Simulation summary

compound & symmetry & method & remark & result \\
\hline
MnTiTe$_{2}$ & P4/mmm & r²SCAN+rVV10 & the magnetic order is undecided & maximum magnetic moment on an individual atom 4.02 μ_B; saturation magnetic polarisation J$_{s}$ 0.00 T; magnitude of the spin polarisation P at the Fermi energy 0.00 %; energy change from FM to the most stable non-FM ordering -3 meV per magnetic atom \\
MgMo2O4 & Ima2 & r²SCAN+U & - & maximum magnetic moment on an individual atom 1.74 μ_B; saturation magnetic polarisation J$_{s}$ 0.00 T; energy change from FM to the most stable non-FM ordering -211.9 meV per magnetic atom \\